cesium barium iodide CsBaI3 in Pnma, -2.25% uniaxial strain along [001], other dimensions held / HSE06@PBE / calculated bandgap 4.7 eV
potassium lanthanum titanium oxide KLaTi2O6 in Amm2, +1% biaxial strain in the (001) plane, other dimensions held / PW91 / calculated bandgap 2.1 eV